Computed values

hydroxylated hexagonal La₂O₃(0001) (10.0 OH/nm²), Ta atom (in Cl4Ta; bonded to 4 Cl, and to O of the surface) of the adsorbed product of the step O-H* + TaCl5 → O-TaCl4* + HCl, adsorbate coverage of 0.83 per nm²; PBEsol ΔSCF on r2SCAN+rVV10 geometries (remark: not checked against measurements; one of several forms of this termination; the surface is metastable, as it has a lower form; the product may have lower forms; a little less sure, as it converged slowly; less sure for a transition metal in a compound); core-level Ta 4f7/2 binding-energy shift (relative to Ta bonded to 5 Cl in gaseous TaCl5): -2.74 eV